Task: estimate the DFT-LDA result for InP (indium phosphide) (uniaxial [111] strain of +2%, laterally clamped).
Answer: E_strain 4.043 meV atom⁻¹ and uniaxial stress σ (positive in tension) 2.547 GPa

Q: What does r2SCAN meta-GGA give for hcp magnesium (+3% (0001) biaxial strain) (remark: doubtful)?
A: The E_strain is 10.10 meV atom⁻¹.

Task: estimate the PET-OMat-S (machine-learned potential) result for PtHfSi (F-43m) (+1.2% (001) biaxial strain).
Answer: E_strain 4.412 meV atom⁻¹ and mean in-plane normal stress in the tension-positive convention 3.034 GPa

Q: What does Stillinger-Weber (force field) give for zincblende zinc sulfide (under biaxial strain of -3% in the (001) plane, other dimensions fixed)?
A: The E_strain is 26.56 meV atom⁻¹ and the mean in-plane normal stress in the tension-positive convention is -8.876 GPa.

Task: estimate the MACE-MPA-0 (machine-learned potential) result for zincblende boron arsenide (+2.4% (110) biaxial strain).
Answer: E_strain 15.66 meV atom⁻¹ and mean in-plane normal stress in the tension-positive convention 7.453 GPa

Task: estimate the PBEsol+D3 result for GaBP2 (P3m1) (+3% (0001) biaxial strain).
Answer: E_strain 20.70 meV atom⁻¹ and mean in-plane normal stress in the tension-positive convention 6.731 GPa

Task: estimate the DFT (PBEsol) result for YNiSb (F-43m) (-1.5% uniaxial strain along [001]).
Answer: E_strain 2.933 meV atom⁻¹ and uniaxial stress σ (positive in tension) -3.014 GPa

Task: estimate the rev-vdW-DF2 result for B2AsSb (P-4m2) (under biaxial strain of +3% in the (100) plane, other dimensions fixed).
Answer: E_strain 25.09 meV atom⁻¹ and mean in-plane normal stress in the tension-positive convention 7.866 GPa

Q: What does PET-OMat-S (machine-learned potential) give for GaAlN2 (P4/mmm) (-1% uniaxial strain along [001])?
A: The E_strain is 0.683 meV atom⁻¹ and the uniaxial stress σ (positive in tension) is -2.503 GPa.

Q: What does optB86b-vdW give for B2NAs (P-4m2) (+2% (001) biaxial strain)?
A: The E_strain is 9.630 meV atom⁻¹ and the mean in-plane normal stress in the tension-positive convention is 7.869 GPa.

Q: What does PET-OMAD-S+D3(BJ) (machine-learned potential) give for AlGa2NAs2 (I-4m2) (-1% (001) biaxial strain)?
A: The E_strain is 1.273 meV atom⁻¹ and the mean in-plane normal stress in the tension-positive convention is -1.208 GPa.

Q: What does PW91 give for Au (gold) (+2% (001) biaxial strain) (remark: doubtful)?
A: The E_strain is 0.052 meV atom⁻¹.

Q: What does PET-OMAD-S (machine-learned potential) give for α-Sn (Fd-3m) (-2% biaxial strain in the (001) plane)?
A: The E_strain is 4.995 meV atom⁻¹ and the mean in-plane normal stress in the tension-positive convention is -1.098 GPa.

Q: What does PET-MAD-S 1.6 (machine-learned potential) give for K2PtBr4 (potassium tetrabromoplatinate(II)) (P4/mmm) (-2% (001) biaxial strain)?
A: The E_strain is 3.292 meV atom⁻¹ and the mean in-plane normal stress in the tension-positive convention is -0.807 GPa.

Q: What does PET-OMAD-S (machine-learned potential) give for CdTe (cadmium telluride) (under biaxial strain of -1.5% in the (110) plane, other dimensions fixed)?
A: The E_strain is 4.488 meV atom⁻¹ and the mean in-plane normal stress in the tension-positive convention is -1.433 GPa.

Q: What does WC give for fluorite-type barium fluoride (-2.4% [001] uniaxial strain)?
A: The E_strain is 2.354 meV atom⁻¹ and the uniaxial stress σ (positive in tension) is -1.580 GPa.

Task: estimate the PET-MAD-S 1.6 (machine-learned potential) result for gamma-magnesium orthogermanate (under biaxial strain of +2.25% in the (001) plane, other dimensions fixed).
Answer: E_strain 11.70 meV atom⁻¹ and mean in-plane normal stress in the tension-positive convention 7.878 GPa

Task: estimate the GFN1-xTB (tight binding) result for AlAs (aluminum arsenide) (-0.5% [111] uniaxial strain).
Answer: E_strain 0.157 meV atom⁻¹ and uniaxial stress σ (positive in tension) -0.481 GPa

Task: estimate the AM05 result for In (indium) (I4/mmm) (uniaxial [100] strain of +3%, laterally clamped) (remark: doubtful).
Answer: E_strain 2.143 meV atom⁻¹

Task: estimate the MACE-MPA-0 (machine-learned potential) result for Au2Ba (P6/mmm) (+0.5% (10-10) biaxial strain).
Answer: E_strain 0.223 meV atom⁻¹ and mean in-plane normal stress in the tension-positive convention 0.241 GPa

Q: What does EAM (force field) give for Nb (niobium) (-0.75% (001) biaxial strain)?
A: The E_strain is 1.495 meV atom⁻¹ and the mean in-plane normal stress in the tension-positive convention is -1.799 GPa.

Q: What does PBE+rVV10L give for InBPSb (R3m) (-1.5% (0001) biaxial strain)?
A: The E_strain is 5.229 meV atom⁻¹ and the mean in-plane normal stress in the tension-positive convention is -2.548 GPa.

Q: What does PET-OMAD-S (machine-learned potential) give for MgGeN2 (magnesium germanium nitride) (R-3m) (-0.8% [0001] uniaxial strain)?
A: The E_strain is 0.847 meV atom⁻¹ and the uniaxial stress σ (positive in tension) is -3.567 GPa.

Task: estimate the DFT-LDA result for AlBP2 (R3m) (-1% [11-20] uniaxial strain).
Answer: E_strain 0.943 meV atom⁻¹ and uniaxial stress σ (positive in tension) -1.947 GPa

Task: estimate the GFN1-xTB (tight binding) result for TiN (titanium nitride) (+2.4% [111] uniaxial strain).
Answer: E_strain 4.680 meV atom⁻¹ and uniaxial stress σ (positive in tension) 6.242 GPa

Task: estimate the PET-OMAD-S (machine-learned potential) result for stishovite (silica) (+2% [100] uniaxial strain).
Answer: E_strain 3.152 meV atom⁻¹ and uniaxial stress σ (positive in tension) 6.610 GPa

Q: What does SevenNet-l3i5 (machine-learned potential) give for vacancy-ordered double perovskite cesium tellurium iodide (+2.4% (001) biaxial strain)?
A: The E_strain is 1.587 meV atom⁻¹ and the mean in-plane normal stress in the tension-positive convention is 0.199 GPa.

Task: estimate the PET-MAD-S 1.6 (machine-learned potential) result for MgMoN2 (P63/mmc) (+1% biaxial strain in the (0001) plane).
Answer: E_strain 3.780 meV atom⁻¹ and mean in-plane normal stress in the tension-positive convention 6.208 GPa

Task: estimate the MACE-MPA-0+D3(BJ) (machine-learned potential) result for berndtite (tin disulfide) (P-3m1) (under biaxial strain of +1.6% in the (0001) plane, other dimensions fixed).
Answer: E_strain 6.420 meV atom⁻¹ and mean in-plane normal stress in the tension-positive convention 2.761 GPa

Task: estimate the EAM (force field) result for Al3Cu2 (P-3m1) (+2% (0001) biaxial strain).
Answer: E_strain 14.42 meV atom⁻¹ and mean in-plane normal stress in the tension-positive convention 8.220 GPa

Q: What does rigid-ion Morse (force field) give for α-lithium aluminate (strained +3.38% in shear between [0001] and [1-100])?
A: The E_strain is 2.273 meV atom⁻¹ and the shear component of the stress tensor is 2.767 GPa.

Task: estimate the PW91 result for δ-Ni2Al3 (+1% [0001] uniaxial strain) (remark: doubtful).
Answer: E_strain 1.164 meV atom⁻¹